Computed values

Task: estimate the r²SCAN molecular dynamics result for one impact of a neutral 25 eV Ar atom on rearranged form of amorphous SiO2 with F (incident along the normal, aimed at a point 0.1 Å from the highest Si atom, on a line that passes 0.89 Å from F 0.8 Å above the top and 0.10 Å from Si 0.4 Å below the top, slab at 0 K, depths below the host's highest atom, negative above it) (remark: one trajectory, not a mean; a learned potential made the glass).
Answer: projectile nearest-neighbour distance after 1.2 fs 3.25 Å, projectile nearest-neighbour distance after 7.1 fs 2.63 Å, projectile nearest-neighbour distance after 13.1 fs 2.04 Å, projectile nearest-neighbour distance after 19.5 fs 1.67 Å, projectile nearest-neighbour distance after 21 fs 1.67 Å and projectile nearest-neighbour distance after 28.3 fs 1.95 Å

Task: estimate the r²SCAN molecular dynamics result for one impact of a neutral 15 eV Ar atom on O-covered W(110) (14.2 O nm⁻², added to the bare surface) (incident along the normal, aimed at a point 0.1 Å from the middle of the widest gap between the top atoms, on a line that passes 1.47 Å from O 1.2 Å above the top and 1.59 Å from O 1.2 Å above the top, slab at 0 K, depths below the host's highest atom, negative above it) (remark: one trajectory, not a mean).
Answer: projectile nearest-neighbour distance after 1.3 fs 3.33 Å, projectile nearest-neighbour distance after 8.9 fs 2.77 Å, projectile nearest-neighbour distance after 16.6 fs 2.27 Å, projectile nearest-neighbour distance after 26.3 fs 1.96 Å, projectile nearest-neighbour distance after 45.3 fs 2.05 Å and projectile nearest-neighbour distance after 47.5 fs 2.03 Å

Task: estimate the r²SCAN molecular dynamics result for one impact of a neutral 50 eV Ar atom on fluorinated monoclinic HfO2(-111), with 18.3 F per nm² (incident along the normal, aimed at a point 0.1 Å from the highest Hf atom, on a line that passes 0.54 Å from F 1.8 Å above the top and 0.10 Å from Hf at the top, slab at 0 K, depths below the host's highest atom, negative above it) (remark: one trajectory, not a mean).
Answer: projectile nearest-neighbour distance after 0.8 fs 3.22 Å, projectile nearest-neighbour distance after 5 fs 2.58 Å, projectile nearest-neighbour distance after 9.2 fs 1.96 Å, projectile nearest-neighbour distance after 13.7 fs 1.46 Å, projectile nearest-neighbour distance after 16.8 fs 1.38 Å and projectile nearest-neighbour distance after 20.1 fs 1.63 Å

Q: What does r²SCAN molecular dynamics give for one impact of a neutral 5 eV H atom on bare amorphous InGaZnO4 (along the surface normal, aiming point 0.1 Å from the uppermost In atom, trajectory missing O at the top by 1.69 Å and In 1.2 Å below the top by 0.10 Å, 0 K slab, depth d > 0 below the host's highest atom, d < 0 above it) (remark: one trajectory, not a mean; a learned potential made the glass)?
A: The projectile nearest-neighbour distance after 12.4 fs is 2.06 Å, the projectile nearest-neighbour distance after 14.5 fs is 2.48 Å and the projectile nearest-neighbour distance after 16.6 fs is 2.96 Å.

Q: What does r²SCAN molecular dynamics give for one impact of a neutral 50 eV Ar atom on Mo(110), with half a layer of O in threefold hollows (2×1) (incident at 75° from the normal, on a line that passes 1.77 Å from O 1.1 Å above the top and 0.94 Å from O 1.1 Å above the top, slab at 0 K, depths below the host's highest atom, negative above it) (remark: one trajectory, not a mean)?
A: The projectile nearest-neighbour distance after 153.8 fs is 3.63 Å.

Q: What does r²SCAN molecular dynamics give for one impact of a neutral 25 eV Cl atom on one-layer-thick 2D MoS2 (projectile launched perpendicular to the surface, aimed to miss one top-layer sulfur atom by 1.44 Å and another by 1.89 Å, 0 K target, depths taken from the highest host atom, negative above it) (remark: one trajectory, not a mean)?
A: The projectile nearest-neighbour distance after 29.9 fs is 1.69 Å, the projectile nearest-neighbour distance after 39.3 fs is 2.05 Å, the projectile nearest-neighbour distance after 182.4 fs is 2.35 Å, the projectile nearest-neighbour distance after 322 fs is 2.38 Å, the projectile nearest-neighbour distance after 489.9 fs is 3.20 Å and the projectile nearest-neighbour distance after 700.2 fs is 1.96 Å.

Q: What does r²SCAN molecular dynamics give for one impact of a neutral 5 eV Cl atom on Si(100)-(2×1), with one Br on each dimer atom (incident along the normal, on a line that passes 0.93 Å from Br 2.1 Å above the top and 0.70 Å from Si at the top, slab at 0 K, depths below the host's highest atom, negative above it) (remark: one trajectory, not a mean)?
A: The projectile nearest-neighbour distance after 75.3 fs is 2.95 Å, the projectile nearest-neighbour distance after 93.8 fs is 2.95 Å, the projectile nearest-neighbour distance after 133.1 fs is 2.43 Å, the projectile nearest-neighbour distance after 174.6 fs is 2.74 Å, the projectile nearest-neighbour distance after 195.1 fs is 3.20 Å and the projectile nearest-neighbour distance after 237 fs is 4.17 Å.

Q: What does r²SCAN molecular dynamics give for one impact of a neutral 25 eV Cl atom on rearranged form of bare β-Si3N4(0001) (incident along the normal, aimed at a point 0.1 Å from the highest Si atom, on a line that passes 0.10 Å from Si 0.6 Å below the top and 1.66 Å from N at the top, slab at 0 K, depths below the host's highest atom, negative above it) (remark: one trajectory, not a mean)?
A: The projectile nearest-neighbour distance after 63.7 fs is 3.19 Å, the projectile nearest-neighbour distance after 96.8 fs is 3.13 Å, the projectile nearest-neighbour distance after 173 fs is 2.30 Å, the projectile nearest-neighbour distance after 200.7 fs is 1.99 Å, the projectile nearest-neighbour distance after 225.7 fs is 2.26 Å and the projectile nearest-neighbour distance after 295.9 fs is 2.28 Å.

Task: estimate the r²SCAN molecular dynamics result for one impact of a neutral 25 eV Ar atom on GaN(0001) with an Cl to top-Ga ratio of 3:4 (at normal incidence, aiming point 0.1 Å from the highest-lying atom (Cl), impact line 0.13 Å from Cl 2.1 Å higher than the top and 0.40 Å from Ga at the top, slab temperature 0 K, depths taken below the host's highest atom, negative above it) (remark: one trajectory, not a mean).
Answer: projectile nearest-neighbour distance after 60.6 fs 3.08 Å, projectile nearest-neighbour distance after 79.4 fs 3.45 Å, projectile nearest-neighbour distance after 98.4 fs 3.60 Å and projectile nearest-neighbour distance after 118 fs 3.85 Å

Q: What does r²SCAN molecular dynamics give for one impact of a neutral 15 eV Ar atom on one-layer-thick 2D WS2 (normally incident, impact parameters 0.49 Å (S, at the top) and 1.42 Å (W, 1.6 Å below the top), 0 K, depth zero at the highest host atom, positive inward, negative outward) (remark: one trajectory, not a mean)?
A: The projectile nearest-neighbour distance after 69 fs is 2.39 Å, the projectile nearest-neighbour distance after 83.9 fs is 2.77 Å, the projectile nearest-neighbour distance after 96.5 fs is 3.18 Å, the projectile nearest-neighbour distance after 108.7 fs is 3.59 Å and the projectile nearest-neighbour distance after 120.9 fs is 4.12 Å.

Q: What does r²SCAN molecular dynamics give for one impact of a neutral 5 eV Cl atom on isolated graphene monolayer (incident along the normal, aimed at a point 0.1 Å from the highest C atom, on a line that passes 0.10 Å from C at the top and 1.36 Å from C at the top, slab at 0 K, depths below the host's highest atom, negative above it) (remark: one trajectory, not a mean)?
A: The projectile nearest-neighbour distance after 1.3 fs is 3.43 Å, the projectile nearest-neighbour distance after 12.2 fs is 2.79 Å, the projectile nearest-neighbour distance after 23.1 fs is 2.14 Å, the projectile nearest-neighbour distance after 36.7 fs is 1.48 Å, the projectile nearest-neighbour distance after 38.6 fs is 1.49 Å and the projectile nearest-neighbour distance after 78.2 fs is 3.18 Å.

Q: What does r²SCAN molecular dynamics give for one impact of a neutral 75 eV Ar atom on clean Cu(111) (at normal incidence, aiming point 0.1 Å from the center of the largest gap between surface atoms, line of incidence 1.36 and 1.47 Å from two surface Cu atoms, substrate at 0 K, depths relative to the highest substrate atom, positive into the substrate) (remark: one trajectory, not a mean)?
A: The projectile nearest-neighbour distance after 0.7 fs is 3.96 Å, the projectile nearest-neighbour distance after 4.1 fs is 3.36 Å, the projectile nearest-neighbour distance after 7.5 fs is 2.78 Å, the projectile nearest-neighbour distance after 11 fs is 2.24 Å, the projectile nearest-neighbour distance after 14.5 fs is 1.77 Å and the projectile nearest-neighbour distance after 18.2 fs is 1.50 Å.